Computed values

compound; case; method; remark; electric quadrupole coupling constant C_Q of the O-17 nucleus [MHz]
a-InZnO (In:Zn = 2:1); O atom (bonded to 2 In and 1 Zn at 2.07 to 2.10 Å), defect-free, quenched sample 4; LAK on r2SCAN geometries; "such values missed their lab check; a learned potential made the glass; the sign means little, as η is near 1"; -1.14